DFT results

| crystal | space group | method | result |
|---|---|---|---|
| trigonal Y6Ge3S14 | P3 | r²SCAN | stiffness matrix element C15 -0.1 GPa |
| trigonal Y3Bi2S | P-3m1 | r2SCAN+rVV10 | reflectivity (450 nm) 39 %; reflectivity (550 nm) 39 %; reflectivity (633 nm) 38 %; reflectivity (650 nm) 38 % |
| Y3PtAl3Si2 | P-62m | r²SCAN | reflectivity (450 nm) 50 %; reflectivity (550 nm) 51 %; reflectivity (633 nm) 50 %; reflectivity (650 nm) 51 % |
| BaAg | Cmcm | r²SCAN | average Bader charge of Ba 1.11 e; average Bader charge of Ag -1.11 e |
| Y3Cu2Zn4 | C2/m | r²SCAN | DOS(EF) 0.78 per eV per atom |
| tetragonal LaPdSb2 | P4/nmm | r2SCAN+rVV10 | average Bader volume per La atom 22.5 Å³; average Bader volume per Pd atom 19.5 Å³; average Bader volume per Sb atom 30.2 Å³ |
| Ti3NbSn2C2 | P3m1 | r²SCAN | titanium 3d density of states at the Fermi energy per eV per titanium atom 0.77; niobium 4d density of states at the Fermi energy per eV per niobium atom 0.95; tin 5s density of states at the Fermi energy per eV per tin atom 0.029; tin 5p density of states at the Fermi energy per eV per tin atom 0.21; carbon 2p density of states at the Fermi energy per eV per carbon atom 0.057 |
| trigonal V2W3Mo4 | P-3m1 | r²SCAN | stiffness matrix element C11 429 GPa; stiffness matrix element C12 185 GPa; stiffness matrix element C13 208 GPa; stiffness matrix element C33 397 GPa; stiffness matrix element C44 141 GPa; stiffness matrix element C14 -26.4 GPa |
| monoclinic Sr2Co(OH)6 | P2_1/c | r2SCAN+U | energy offset ΔE to the next same-spin valence band 0.03 eV |
| triclinic MgMn4O8 | P-1 | r2SCAN+U | energy offset ΔE to the next same-spin valence band 1.29 eV |
| orthorhombic Ba3Pd4Al4 | Cmcm | r²SCAN | DOS(EF) 0.52 per eV per atom |
| trigonal Ti2Co3Sn | P-3m1 | r²SCAN | d ln M/d ln V 1.70; bulk modulus 168 GPa |
| CuMn2V3(PO4)6 | P1 | r2SCAN+U shifted to the HSE06 gap | refractive index n for 589 nm light polarised at 15° to the c axis 1.94; principal refractive index at 589 nm (17° from b) 1.96; refractive index at 589 nm nearly parallel to a* 2.04 |
| tetragonal ordered Hg0.5Cd0.5Te | I-42d | r2SCAN+rVV10 | average Bader volume per Hg atom 29.9 Å³; average Bader volume per Cd atom 24.7 Å³; average Bader volume per Te atom 42.0 Å³ |
| orthorhombic La2CoIr | Amm2 | r²SCAN | total magnetic moment per atom 0.00 Bohr magnetons per atom |
| monoclinic CeAm5N6 | C2/m | r²SCAN | cerium 5d density of states at the Fermi energy per eV per cerium atom 0.17; cerium 4f density of states at the Fermi energy per eV per cerium atom 0.60; americium 6d density of states at the Fermi energy per eV per americium atom 0.14; americium 5f density of states at the Fermi energy per eV per americium atom 1.22; nitrogen 2p density of states at the Fermi energy per eV per nitrogen atom 0.10 |
| PdAsSe4 | P2/m | r2SCAN+rVV10 | average Bader volume per Pd atom 15.2 Å³; average Bader volume per As atom 15.3 Å³; average Bader volume per Se atom 25.4 Å³ |
| RhPt2Cu | R-3m | r²SCAN | real part of the dielectric constant at a wavelength of 633 nm -19; imaginary dielectric function ε2(633 nm) 22 |
| monoclinic BaAg2GeSe2S2 | C2 | HSE06 | computed smallest direct gap 1.32 eV; computed band gap with SOC 1.27 eV |
| monoclinic BaBiCr2O8 | C2/m | r2SCAN+U | d ln M/d ln V 0.15; bulk modulus 59.9 GPa |
| Y4RhAl3 | Pmm2 | r²SCAN | bulk modulus 63.5 GPa |
| NiPt5Se12 | C2/m | r2SCAN+rVV10 | heat of formation -0.41 eV atom⁻¹ |
| orthorhombic Ni8Sn2Ge | Immm | r²SCAN | computed band gap with SOC 0.00 eV |
| orthorhombic Ag5Au6Ga | Cmmm | r²SCAN | lightness in the CIE L*a*b* color space 90; color coordinate a* 1; b* 21; CIELAB chroma C* 21 |